Computed values

A C atom (in a molecule with no bond to the surface; bonded to 2 O and C) of intact adsorbed EtCOOH on amorphous SiO2 with 4.1 OH groups/nm² (adsorbed at an areal density of 0.69/nm²) was studied in r2SCAN ΔSCF on r2SCAN+rVV10 geometries (remark: not checked against measurements; one small patch, and a learned potential made the glass; the surface is metastable, as it has a lower form), where its core-level C 1s binding-energy shift (relative to C bonded to 2 O and C in gaseous EtCOOH) equals -0.39 eV, its initial-state part of the C 1s shift (relative to C bonded to 2 O and C in gaseous EtCOOH) equals 0.57 eV and its final-state (screening) part of the C 1s shift (relative to C bonded to 2 O and C in gaseous EtCOOH) equals -0.96 eV.